Calculations on a surface Ru atom (bonded to 6 Al and 4 Ru, and to Cl and Mo of the adsorbate; 0.3 Å above the adsorbate-free surface's top heavy atom) beside reacted MoO2Cl2 (split into Cl2MoO (on Al and Ru) and O (on Al and Ru)) on clean (110)-oriented RuAl surface (surface coverage 1.00 nm⁻²) with r²SCAN on r²SCAN+rVV10 geometries (remark: other products may be lower) yield a Bader atomic charge q(Ru) in the electronic ground state of -1.32 e and a Bader charge of Ru with the core hole (hole charge included) of -1.24 e. With vdW-DF2, we obtain for MoCl5 on NH-terminated TiN(111), with 1 ML NH in the next-layer N sites (molecularly adsorbed at 1.08 per nm²) (remark: not checked against measurements; an idealized termination) an E_ads (negative for stable adsorption) of -2.04 eV. With r²SCAN molecular dynamics, we obtain for one impact of a neutral 42 eV Ar atom on graphite(0001) surface (normally incident, aimed 0.08 Å from one top-layer C atom and 1.36 Å from another, substrate temperature 0 K, depths relative to the highest substrate atom, negative above it) (remark: one trajectory, not a mean) an instantaneous slab kinetic energy (t = 50 fs) of 12.89 eV, an instantaneous slab kinetic energy (t = 83 fs) of 18.84 eV, an instantaneous slab kinetic energy (t = 96.4 fs) of 13.99 eV, an instantaneous slab kinetic energy (t = 107.9 fs) of 12.65 eV, an instantaneous slab kinetic energy (t = 118.8 fs) of 15.28 eV and an instantaneous slab kinetic energy (t = 130.6 fs) of 13.19 eV. With r²SCAN + Kubo-Greenwood on PBEsol geometries, we obtain for randomly placed Sc atoms on Al sites in Al3Sc (Pm-3m) (2.9 defects per 100 lattice sites, i.e. 4% of the Al sublattice, static lattice, directionally averaged) (remark: not checked against measurements) an electrical resistivity in the T → 0 limit of 37.9 μΩ cm and a residual resistivity per unit defect concentration of 13 μΩ cm per % of sites.